Computed values

Q: What does r²SCAN give for an H atom (neighbours Zn at 1.75 Å (which has 2 O), In at 1.80 Å (5 O); nearest O at 2.67 and 2.70 Å) at an O vacancy holding one H (charge -1; as H on metal; the missing O was bonded to 2 In, 1 Ga and 1 Zn; nearest metals Zn at 1.6 Å, In at 2.0 Å, In at 2.7 Å, Ga at 3.3 Å and Zn at 3.4 Å) in amorphous InGaZnO4 of low density (5.53 g/cm³) (remark: such values missed their lab check, which had only other elements; a learned potential made the glass; metals trap two of the electrons, and in HSE06 such forms are almost never as stable as charge +1; includes a lasting rearrangement of the glass)?
A: The ²H C_Q is 0.059 MHz and the η_Q is 0.34.